Computed values

At the r2SCAN level, Sc7Co2Te2(031) [No. 44] shows a surface energy of 1.0 J/m^2. At the r2SCAN level, A15 Mo3Ga(210) shows a surface energy of 2.9 J/m^2. At the r2SCAN level, the (100) surface of Tc3Fe13 [Amm2] shows a surface energy of 2.6 J/m^2. According to r2SCAN, VFe6Ge(10-14) [No. 166] has a surface energy of 2.2 J/m^2. At the r2SCAN level, La4O4TeS2(101) [No. 38] shows a surface energy of 0.6 J/m^2. According to r2SCAN, Cr5Se8(11-1) [No. 12] has a surface energy of 0.5 J/m^2. At the r2SCAN level, C15 ZrW2(210) shows a surface energy of 3.3 J/m^2. According to r2SCAN, the (001) surface of Nb5AlSn2 [I4/mcm] has a surface energy of 1.9 J/m^2. According to r²SCAN+rVV10, Sr2Y3Te6(021) [No. 12] has a surface energy of 0.6 J/m^2. At the r²SCAN+rVV10 level, ordered Sr1.5Ca0.5NCl(31-1) [No. 8] shows a surface energy of 0.6 J/m^2. According to r²SCAN+rVV10, the (30-1) surface of Cu2Ga2Te3S [C2] has a surface energy of 0.6 J/m^2. At the r²SCAN+rVV10 level, ordered ZnSe0.25S0.75(110) [No. 215] shows a surface energy of 0.7 J/m^2. According to r2SCAN, the (20-21) surface of SmCdGa [P-62m] has a surface energy of 1.2 J/m^2. At the r2SCAN level, Zr2Ti2C3(001) [No. 12] shows a surface energy of 2.1 J/m^2. According to r2SCAN, the (11-20) surface of CdAlSbTe [R3m] has a surface energy of 0.4 J/m^2. According to r2SCAN, Fe2CrAl(110) [No. 216] has a surface energy of 2.1 J/m^2.